Task: estimate the r2SCAN+rVV10 result for monoclinic SnTaS3Se in Pm, no. 6.
Answer: a-axis lattice constant 5.907 angstrom, b 3.582 angstrom, c 6.540 angstrom, mass per unit volume 5.698 g/cm^3, mean NN distance 2.492 angstrom and β angle of the conventional unit cell 90.38 deg

Q: What does r2SCAN give for cubic tantalum(III) nitride?
A: The a-axis lattice constant is 4.396 angstrom, the mass per unit volume is 15.24 g/cm^3 and the mean NN distance is 2.198 angstrom.
When TaN (Fm-3m) is measured, a = 4.336 Å (δ, NaCl type, 298 K) and the density is 15.6 g/cm³ (δ, fcc).